DFT results

formula  space group  functional  remark  mass density [g cm⁻³]
orthorhombic CrBa₂O₄  Pnma  r2SCAN+U  elastically unstable  5.47
monoclinic AuAsF₆  C2/c  r²SCAN  elastically unstable  5.47
orthorhombic CuLa₄LiO₈  Cmmm  r²SCAN  -  6.85
triclinic PdCuF₆  P1̄  r²SCAN  -  4.95
rhombohedral Ba₃P  R3̄m  r2SCAN+rVV10  -  3.41
tetragonal Gd₂Ba₂O₅  P4mm  r²SCAN  -  6.52
cubic Pa₃Sb₄  I4̄3d  r2SCAN+rVV10  -  10.2
cubic SnCoMnTi  F4̄3m  r²SCAN  -  7.71